- Al$_{3}$As$_{2}$Sb [Imm2]: DFT (LDA) lowest optical phonon at the zone centre (negative if imaginary) 75.58 cm⁻¹
- AgGaO$_{2}$ [R3m]: rev-vdW-DF2 density 6.410 g/cm³, mean distance to the nearest neighbour 1.949 Å, lattice constant a 3.170 Å, lattice constant c 18.71 Å, mean distance from the Ag site to its 3 nearest neighbours 2.296 Å
- Zn$_{2}$HfSiO$_{6}$ [R3]: HSE06@PBE computed smallest direct gap 5.088 eV
- HfSSe, 2D slab, +1.6% in-plane biaxial strain: MACE-MPA-0 (machine-learned potential) (remark: without LO-TO splitting) top optical phonon 281 cm-1
- CoGa$_{3}$ [P4$_{2}$/mnm], uniaxial strain ∥ [001]: -1.5%, transverse dimensions constant: DFT-PBEsol (remark: doubtful: the average over energy may be far from the value at the Fermi level itself, and can even change the other way) density of states within about 0.4 eV of the Fermi level 0.323 states/eV per atom
- hcp Cd, 1.5 GPa: DFT (LDA) density of states within about 0.2 eV of the Fermi level 0.221 states/eV per atom, mean Fermi velocity 14.09 10⁵ m/s
- Li$_{5}$Cr$_{4}$CoO$_{10}$ [R$\bar{3}$m]: PBE+U largest spin moment on one atom 2.950 μB
- Sb2S3, sheet: DFT-PBE electron affinity 4.28 eV
- ZrSnSe$_{4}$ [P2/m], biaxially strained by +3% in the (100) plane: PBE+D3(BJ) volume 26.0 Å³/atom
- ordered Ga$_{1.5}$Al$_{1.5}$N$_{2}$Sb [P3m1]: DFT (LDA) (remark: doubtful: the average over energy may be far from the value at the Fermi level itself, and can even change the other way) density of states within about 0.4 eV of the Fermi level 0.207 states/eV per atom
- SnWTe$_{8}$ [P422]: PET-OMat-S (machine-learned potential) energy of formation 0.05 eV/atom
- AgCuSnBi [P3m1]: DFT-r2SCAN density 9.241 g/cm³, mean distance to the nearest neighbour 2.711 Å, lattice constant a 4.344 Å, lattice constant c 5.487 Å, mean distance from the Ag site to its 8 nearest neighbours 2.909 Å
- PbSb$_{2}$Te$_{4}$ [I$\bar{4}$m2]: DFT-PBEsol density 6.807 g/cm³, mean distance to the nearest neighbour 3.033 Å, lattice constant a 6.163 Å, lattice constant c 12.34 Å, mean distance from the Pb site to its 6 nearest neighbours 3.112 Å
- GaSBr, 2D slab, +1% in-plane biaxial strain: DFT-PBEsol (remark: doubtful) lowest optical phonon at the zone centre (negative if imaginary) -31.09 cm⁻¹
- ordered Cs$_{0.5}$Rb$_{0.5}$SnCl$_{3}$ [P4/mmm], 2 GPa: DFT-PBEsol lattice constant a 5.374 Å, lattice constant c 10.76 Å, density 3.574 g/cm³, mean distance to the nearest neighbour 2.904 Å, shortest distance from Rb to its first shell of neighbours 3.761 Å, longest distance from Rb to its first shell of neighbours 3.800 Å
- VNb2N3 [P-3m1]: DFT-PBEsol density of states within about 0.4 eV of the Fermi level 0.643 states/eV per atom
- TaNbO4 [P-421m]: MACE-MPA-0 (machine-learned potential) shear modulus (Hill average) 73.52 GPa, Young's modulus (Hill average) 200.8 GPa, elastic constant C11 307.5 GPa, elastic constant C12 222.5 GPa, elastic constant C13 209.3 GPa, elastic constant C33 349.6 GPa
- La$_{3}$Ga$_{2}$Al$_{2}$Cl [Cm]: RPBE computed band gap 0.00 eV
- Sn2PtS6 [P-3m1]: PBE+D3(BJ) (remark: without LO-TO splitting) top optical phonon 358 cm-1
- Ca$_{2}$Mn$_{2}$N [P4/mmm], biaxially strained by -1% in the (001) plane: CHGNet 0.3.0 (machine-learned potential) energy relative to the unstrained cell 1.457 meV/atom, mean in-plane stress, positive in tension -1.338 GPa
- PbSi$_{5}$C$_{6}$ [P3m1]: DFT-PBEsol energy of formation 0.16 eV/atom
- Sn4Si4C5Ge3 [P3m1], -2.4% biaxial strain in the (0001) plane: rev-vdW-DF2 strain normal to the (0001) plane 0.971 %
- ordered Mg$_{0.5}$Hg$_{0.5}$Se [R3m], biaxially strained by +1.6% in the (0001) plane: MACE-MPA-0 (machine-learned potential) energy relative to the unstrained cell 3.630 meV/atom, mean in-plane stress, positive in tension 1.231 GPa
- CoNiSb$_{6}$ [C2/m], biaxially strained by +2% in the (001) plane: DFT-PBE longest distance from Sb to its first shell of neighbours 2.609 Å, strain normal to the (001) plane -1.452 %